First-principles data

1. Zr5AgIn4 (P4/mmm): MACE-MPA-0 (machine-learned potential) incompressibility 98 GPa
2. MnFeNiGa (F-43m): PBEsol incompressibility 209 GPa
3. In7P4As3 (Cm): PBEsol incompressibility 62 GPa
4. CaYS2 (P4/mmm): PET-OMat-S (machine-learned potential) incompressibility 75 GPa
5. Zr5SeO7 (R3m): MACE-MPA-0 (machine-learned potential) (remark: doubtful: it relaxed to a cell whose proportions differ from the given one's by over 8%) incompressibility 120 GPa
6. TiPtS3Se (Cm): MACE-MPA-0+D3(BJ) (machine-learned potential) incompressibility 43 GPa
7. tetragonal PbTiO3: r²SCAN incompressibility 70 GPa; vs expt.: bulk modulus 81.56 GPa
8. Pt2SnBi (P-6m2): PBEsol incompressibility 130 GPa
9. Cd2Zn4S2TeSe3 (Cm): Stillinger-Weber (force field) incompressibility 70 GPa
10. La2AgCu (P4/mmm): PET-OMAD-S (machine-learned potential) incompressibility 59 GPa
11. CdHgZnS3 (P21): SevenNet-0 (machine-learned potential) incompressibility 55 GPa
12. Nb2VSi2 (P4/mbm): PET-OMat-S (machine-learned potential) incompressibility 188 GPa
13. Ca4ZnO5 (I4): PBEsol incompressibility 115 GPa
14. Ag2HgGeS3Te (Cm): PET-OMAD-S (machine-learned potential) incompressibility 47 GPa
15. Co3RuNi2Ga6 (I4mm): PET-OMat-S (machine-learned potential) incompressibility 166 GPa
16. Pt4NiPd3Au4Ga4 (I4mm): PBEsol incompressibility 196 GPa
17. MgCd2Sn2Se5 (R3m): MACE-MPA-0 (machine-learned potential) incompressibility 53 GPa
18. Cs2K2TeSe (Imma): r²SCAN incompressibility 14 GPa
19. VRuNiGa (I-4m2): PBEsol incompressibility 231 GPa
20. Ti3Co2Al (P4/mmm): EAM (force field) incompressibility 110 GPa
21. Zr2In (C2/m): MACE-MPA-0 (machine-learned potential) incompressibility 96 GPa
22. Sc3In2Al3N8 (P3m1): PET-OMat-S+D3(BJ) (machine-learned potential) incompressibility 155 GPa
23. AlSb: PBEsol incompressibility 54 GPa; vs expt.: bulk modulus 57 GPa (zincblende, EDXD)
24. LaYCu2Si2 (P-3m1): PET-OMat-S (machine-learned potential) incompressibility 87 GPa
25. NiTi2O5 (Cmcm): rigid-ion Morse (force field) (remark: doubtful: it relaxed to a cell whose proportions differ from the given one's by over 8%) incompressibility 167 GPa
26. Hf8Al3GaS2 (P1): PET-OMAD-S (machine-learned potential) (remark: doubtful: it relaxed to a cell whose proportions differ from the given one's by over 8%) incompressibility 119 GPa
27. SrPdAl3 (I4mm): PBEsol incompressibility 74 GPa
28. AlGaNb2O8 (Cm): SevenNet-0+D3(BJ) (machine-learned potential) incompressibility 172 GPa
29. Mg2GeSiAs4 (I-4): PBEsol incompressibility 60 GPa
30. ZnPbSe2 (P4/mmm): HSE06 incompressibility 57 GPa
31. TaNbW2Co12 (Fmm2): MACE-MPA-0 (machine-learned potential) incompressibility 235 GPa
32. Ta2NbGa2 (P4/mbm): PBEsol incompressibility 194 GPa